orthorhombic antipolar ZrO2 (space group No. 61, Pbca) containing gadolinium on 12.5% of its cation sites and charge-balancing oxygen vacancies on 3.12% of its O sites, polar-phase (001) in-plane lattice, ε_∥ = 0%, this phase in its lowest-energy epitaxial orientation, single quasirandom Zr28Gd4O62 supercell | r²SCAN+rVV10 | ECN of Gd: 6.8 | mean Gd bond length: 2.324 Å | ECN of Zr: 6.6 | mean Zr bond length: 2.144 Å | ECN of O: 3.4 | mean O bond length: 2.157 Å
orthorhombic antipolar Hf0.25Zr0.75O2 (space group No. 61, Pbca) containing gadolinium on 6.25% of its cation sites and charge-balancing oxygen vacancies on 1.56% of its O sites, 0 GPa, Zr23Hf7Gd2O63 quasirandom supercell, single configuration | r²SCAN+rVV10 | ECN of Gd: 6.4 | mean Gd bond length: 2.293 Å | ECN of Zr: 6.7 | mean Zr bond length: 2.148 Å | ECN of Hf: 6.7 | mean Hf bond length: 2.130 Å
t-phase Hf0.75Zr0.25O2 (P42/nmc) with 12.5% Gd (cation-site basis) and 3.12% compensating O vacancies (O-site basis), 0 GPa, Hf21Zr7Gd4O62 quasirandom supercell, single configuration | r²SCAN+rVV10 (remark: nearer to cubic than to tetragonal) | ECN of Gd: 7.8 | mean Gd bond length: 2.351 Å | ECN of Hf: 6.7 | mean Hf bond length: 2.142 Å | ECN of Zr: 7.1 | mean Zr bond length: 2.160 Å